Calculated properties

[r2SCAN] Zr2Ir2Sn in P4/mbm, No. 127: field gradient Vzz (Ir) = 15.4 ×10²¹ V/m², field gradient's asymmetry (Ir) = 0.99
[r2SCAN+rVV10] Fr2OsO3 in P63/mmc, No. 194: field gradient Vzz (Os) = 7.66 ×10²¹ V/m², field gradient's asymmetry (Os) = 0.00, quadrupole coupling size (Os) = 159 MHz, highest NQR line (Os) = 79.7 MHz
[r2SCAN] Hf2ZrIrN in Cmcm, No. 63: field gradient Vzz (Ir) = 39.3 ×10²¹ V/m², field gradient's asymmetry (Ir) = 0.50, quadrupole coupling size (Ir) = 776 MHz, highest NQR line (Ir) = 404 MHz
[r2SCAN] Ca2IrAl3 in P63/mmc, No. 194: field gradient Vzz (Ir) = -11.5 ×10²¹ V/m², field gradient's asymmetry (Ir) = 0.00
[r2SCAN+rVV10] Ba6Au2HI3 in C2/m, No. 12: field gradient Vzz (Au) = -2.62 ×10²¹ V/m², field gradient's asymmetry (Au) = 0.15, quadrupole coupling size (Au) = 34.7 MHz, highest NQR line (Au) = 17.4 MHz
[r2SCAN] LaRhPtAl2 in P4/nmm, No. 129: field gradient Vzz (Pt) = -3.02 ×10²¹ V/m², field gradient's asymmetry (Pt) = 0.00
[r2SCAN] BiScIrO6 in P-31c, No. 163: field gradient Vzz (Ir) = 3.05 ×10²¹ V/m², field gradient's asymmetry (Ir) = 0.33, quadrupole coupling size (Ir) = 60.1 MHz, highest NQR line (Ir) = 30.6 MHz
[r2SCAN] Ni2PtAu in P4/nmm: field gradient Vzz (Pt) = 3.33 ×10²¹ V/m², field gradient's asymmetry (Pt) = 0.00, field gradient Vzz (Au) = 6.53 ×10²¹ V/m², field gradient's asymmetry (Au) = 0.00, quadrupole coupling size (Au) = 86.4 MHz, highest NQR line (Au) = 43.2 MHz
[r2SCAN] Pd2PtAg2 in R-3m: field gradient Vzz (Pt) = -2.78 ×10²¹ V/m², field gradient's asymmetry (Pt) = 0.00
[r2SCAN] Pd6AuZn2 in P42/mnm: field gradient Vzz (Au) = -9.93 ×10²¹ V/m², field gradient's asymmetry (Au) = 0.11, quadrupole coupling size (Au) = 131 MHz, highest NQR line (Au) = 65.8 MHz
[r2SCAN] HfTi2Au6 in C2/m, No. 12: field gradient Vzz (Hf) = -3.00 ×10²¹ V/m², field gradient's asymmetry (Hf) = 0.29, quadrupole coupling size (Hf) = 244 MHz, highest NQR line (Hf) = 51.9 MHz
[r2SCAN] Sc2CoAu in P4/mmm, No. 123: field gradient Vzz (Au) = -21.4 ×10²¹ V/m², field gradient's asymmetry (Au) = 0.00, quadrupole coupling size (Au) = 283 MHz, highest NQR line (Au) = 141 MHz
[r2SCAN] SrFe2In3 in Cmcm, No. 63: field gradient Vzz (Sr) = -3.74 ×10²¹ V/m², field gradient's asymmetry (Sr) = 0.09, quadrupole coupling size (Sr) = 27.6 MHz, highest NQR line (Sr) = 4.60 MHz, field gradient Vzz (Fe) = -5.38 ×10²¹ V/m², field gradient's asymmetry (Fe) = 0.72
[r2SCAN] Sr4AgZn2 in I4/mmm, No. 139: field gradient Vzz (Sr) = 4.43 ×10²¹ V/m², field gradient's asymmetry (Sr) = 0.18, quadrupole coupling size (Sr) = 32.7 MHz, highest NQR line (Sr) = 5.43 MHz
[r2SCAN] Y2IrGa in P4/mmm, No. 123: field gradient Vzz (Ir) = 5.89 ×10²¹ V/m², field gradient's asymmetry (Ir) = 0.00, quadrupole coupling size (Ir) = 116 MHz, highest NQR line (Ir) = 58.1 MHz
[r2SCAN] Y2RhIrAl4 in Amm2, No. 38: field gradient Vzz (Ir) = -9.62 ×10²¹ V/m², field gradient's asymmetry (Ir) = 0.64, quadrupole coupling size (Ir) = 190 MHz, highest NQR line (Ir) = 101 MHz
[r2SCAN] SrMgPt4 in F-43m, No. 216: field gradient Vzz (Pt) = -23.4 ×10²¹ V/m², field gradient's asymmetry (Pt) = 0.00
[r2SCAN] La5Cu in P4/mmm, No. 123: field gradient Vzz (Cu) = -1.03 ×10²¹ V/m², quadrupole coupling size (Cu) = 5.47 MHz, highest NQR line (Cu) = 2.74 MHz
[r2SCAN] Pd6AuSb in P4/mmm, No. 123: field gradient Vzz (Au) = -0.77 ×10²¹ V/m², field gradient's asymmetry (Au) = 0.00, quadrupole coupling size (Au) = 10.2 MHz, highest NQR line (Au) = 5.12 MHz
[r2SCAN] HfPd4Pt4 in I4/mmm, No. 139: field gradient Vzz (Pt) = -4.81 ×10²¹ V/m², field gradient's asymmetry (Pt) = 0.71
[r2SCAN] LaPt3In3 in P63/m: field gradient Vzz (La) = 1.19 ×10²¹ V/m², quadrupole coupling size (La) = 5.95 MHz, highest NQR line (La) = 1.28 MHz, field gradient Vzz (Pt) = 32.0 ×10²¹ V/m², field gradient's asymmetry (Pt) = 0.36
[r2SCAN] Ca8Ir2Au in Cm: field gradient Vzz (Ir) = -10.5 ×10²¹ V/m², field gradient's asymmetry (Ir) = 0.12, quadrupole coupling size (Ir) = 207 MHz, highest NQR line (Ir) = 104 MHz, field gradient Vzz (Au) = 10.4 ×10²¹ V/m², field gradient's asymmetry (Au) = 0.98
[r2SCAN] LaScTaIr2 in I-4m2, No. 119: field gradient Vzz (Ir) = -21.3 ×10²¹ V/m², field gradient's asymmetry (Ir) = 0.60, quadrupole coupling size (Ir) = 419 MHz, highest NQR line (Ir) = 222 MHz
[r2SCAN] ZrPd4Au3 in I4/mmm: field gradient Vzz (Zr) = -0.11 ×10²¹ V/m², quadrupole coupling size (Zr) = 0.482 MHz, highest NQR line (Zr) = 0.145 MHz